Simulation summary

1. LaLuO3 (C2/m), +1.5% uniaxial strain along [010], other dimensions held: GGA-PBE electron band mass 1.37 m_0